{"formula": "Sn3SSeTe(11-20) slab", "sg": "P3m1, no. 156", "case": "6.4 Å film", "xc": "DFT (r2SCAN)", "calculated smallest direct gap [eV]": 0.831}
{"formula": "zinc-blende silicon carbide(110) slab", "case": "7.8 Å film, hydrogen-capped", "xc": "PBE0@PBE", "calculated smallest direct gap [eV]": 3.793, "lab value": "bulk SiC (3C, F-43m): smallest direct gap 6.0 eV (298 K)"}
{"formula": "Mo2SSe3", "sg": "P2/m, no. 10", "xc": "vdW-DF-cx", "calculated smallest direct gap [eV]": 1.102}
{"formula": "SnGe2O6(001) slab", "sg": "C2/c, no. 15", "case": "7.9 Å film", "xc": "DFT-LDA", "calculated smallest direct gap [eV]": 1.111}
{"formula": "GaBAsSb", "sg": "R3m", "case": "(11-20) surface, 3.8 Å film", "xc": "DFT (PBEsol)", "calculated smallest direct gap [eV]": 1.262}
{"formula": "Ga2AlPAs2", "sg": "P3m1", "case": "(11-20) surface, 6.0 Å film", "xc": "DFT (PBE)", "calculated smallest direct gap [eV]": 0.634}
{"formula": "In2AlAs3(11-20) slab", "sg": "P3m1, no. 156", "case": "4.2 Å film", "xc": "DFT (PBEsol)", "calculated smallest direct gap [eV]": 1.769}
{"formula": "stannic oxide (SnO2)", "sg": "P42/nmc, no. 137", "case": "(100) surface, 7.2 Å film", "xc": "hybrid DFT (HSE06)", "calculated smallest direct gap [eV]": 1.767, "lab value": "bulk SnO2 (tetragonal, P42/mnm): band gap 3.6 eV"}
{"formula": "Pb5S3Se2(11-20) slab", "sg": "R-3m, no. 166", "case": "8.5 Å film", "xc": "DFT (PBE)", "calculated smallest direct gap [eV]": 1.240}
{"formula": "SiGe", "sg": "Cm, no. 8", "xc": "PBE0@PBE", "calculated smallest direct gap [eV]": 2.224}
{"formula": "yttrium pyrosilicate (Y2Si2O7)", "case": "(110)-oriented slab, about 11 Å thick, with S for the outermost O", "xc": "WC", "calculated smallest direct gap [eV]": 4.315}
{"formula": "TiSiC2(11-20) slab", "sg": "P3m1, no. 156", "case": "6.5 Å film", "xc": "HSEsol", "calculated smallest direct gap [eV]": 1.661}